DFT results

Compound & Space group & Case & Method & Softest optical mode frequency at q = 0 (negative if unstable) [cm⁻¹] \\
\hline
orthorhombic Sc$_{3}$As$_{2}$S & Immm & at 20 GPa & DFT-r2SCAN & 121.0 \\